Simulation summary

Compound & Case & Functional & Remark & Core-level Hf 4f7/2 binding-energy shift (relative to the substrate's own line) [eV] & Initial-state part of the Hf 4f7/2 shift (relative to the substrate's own line) [eV] & Final-state (screening) part of the Hf 4f7/2 shift (relative to the substrate's own line) [eV] \\
\hline
hydroxylated monoclinic HfO2(-111), with 2.3 terminal OH and 2.3 bridging OH per nm² & surface Hf atom (bonded to 6 O, and to N of the adsorbate; 1.8 Å below the adsorbate-free surface's top heavy atom) beside the adsorbed product of the step O-Hf(C5H5)(NMe2)2* + H2O → O-Hf(C5H5)(NMe2)(OH)* + HNMe2 (earlier: HfCp(NMe2)3 binds at O-H and loses NMe2 as HNMe2), coverage 0.76 per nm² & r²SCAN ΔSCF on r²SCAN+rVV10 geometries & its lab check passed, but had no case like this; the product may have lower forms; less sure for a transition metal in a compound & 0.03 & 0.05 & -0.02 \\